First-principles data

Compound; Case; Functional; Remark; Result
bare W(110); Cl atom (bonded to Si) of intact adsorbed SiCl4, coverage 0.88 per nm²; RPBE ΔSCF on r2SCAN+rVV10 geometries; "not checked against measurements; at best metastable, as a reacted form is lower; a charge-transfer final state, so the main line may lie higher"; core-level Cl 2p3/2 binding-energy shift (relative to Cl bonded to Si in gaseous SiCl4, after adding the adsorbate-free surface's work function) -1.32 eV
(111) surface of iridium with 25% of its fcc hollows occupied by oxygen in a 2×2 superstructure; "Cl atom (bonded to Sn; one of 2 alike) of intact adsorbed SnCl4, at a coverage of 0.98/nm²"; RPBE ΔSCF on r2SCAN+rVV10 geometries; "not checked against measurements; at best metastable, as a reacted form is lower"; core-level Cl 2p3/2 binding-energy shift (relative to Cl bonded to Sn in gaseous SnCl4, after adding the adsorbate-free surface's work function) -2.89 eV
α-Al2O3 (0001) (hydroxylated, bridging OH: 15.3 nm⁻²); "Cl atom (in Cl4Ta; bonded to Ta; accepting an H bond from O; one of 4 alike) of the adsorbed product of the step O-H* + TaCl5 → O-TaCl4* + HCl, at a coverage of 0.73/nm²"; PBEsol ΔSCF on r2SCAN+rVV10 geometries; "not checked against measurements; the product may have lower forms"; core-level Cl 2p3/2 binding-energy shift (relative to Cl bonded to Ta in gaseous TaCl5, a mean over 5 such atoms) -3.48 eV
OH-terminated amorphous HfO2 (6.7 OH nm⁻²); Cl atom (bonded to Hf of the surface) of reacted GeCl4 (split into Cl3Ge (on O) and Cl (on Hf)), at a coverage of 0.84/nm²; PBEsol ΔSCF on r2SCAN+rVV10 geometries; "not checked against measurements; one small patch, and a learned potential made the glass; other products may be lower"; core-level Cl 2p3/2 binding-energy shift (relative to Cl bonded to Ge in gaseous GeCl4) -3.71 eV